DFT results

According to a mean-field microkinetic model on r²SCAN+rVV10//rev-vdW-DF2 (worse than guessing on published processes), thermal ALD of Mo on Mo(321) from MoF6, then NH3 (doses: 10 Pa for 2 s then 100 Pa for 10 s, with 5 s purges) (remark: this model missed its lab check; every site acts as a step edge in the model; saturation is unsure, as dense layers rebuild the surface; no growth of Mo; that may be false, as this functional puts deposition too far uphill) has a net Mo growth per cycle (400 °C) of -0.058 atoms/nm².